formula & case & method & Pb–O distance to the 6 nearest O neighbors [Å] & Pb–O stretching force constant for the 6 nearest O neighbors [eV/Å²] \\
\hline
rocksalt magnesium oxide & Mg-site Pb, uncharged & HSE06 & 2.30 & 5.6 \\